Computed values

- amorphous TiO2 with 4.1 OH per nm², tricarbonyl(trimethylenemethane)ruthenium adsorbed on a full inhibitor layer of bis(dimethylamino)dimethylsilane (bound by SiMe2(NMe2)2 + H* → SiC4H12N* + C2H7N; 2.0 per nm²), less one molecule per cell,, 1.46 nm² cell: r2SCAN+rVV10 (remark: one patch of a glass that a learned potential made) minimum O(molecule)–Ti(surface) distance 3.32 Å, Δz of the precursor's Ru from the undisturbed layer's top heavy atom, positive above it -0.3 Å, net Bader charge on the adsorbed molecule -0.01 e